Computed values

CuNa4KO2Se (P4/mmm), under uniaxial strain of +1.5% in the [001] direction; MACE-MPA-0+D3(BJ) (machine-learned potential); volume 21.0 Å³/atom
WTiZr (Imma); EAM (force field) (remark: doubtful: it relaxed to a cell whose proportions differ from the given one's by over 8%); volume 19.0 Å³/atom
IrC (P63/mmc); HSE06; volume 9.9 Å³/atom
ZrTaB4 (P6/mmm), 2 + 2 superlattice; r2SCAN+rVV10; volume 9.7 Å³/atom
Al6RhIrTi (P4mm); r2SCAN; volume 17.6 Å³/atom
Al4BP5 (I-4m2); PET-MAD-S 1.6 (machine-learned potential); volume 18.7 Å³/atom
GaNi6As (P4/mmm); r2SCAN; volume 11.1 Å³/atom
Li2Ba2SbBi (P-6m2); SG4; volume 31.4 Å³/atom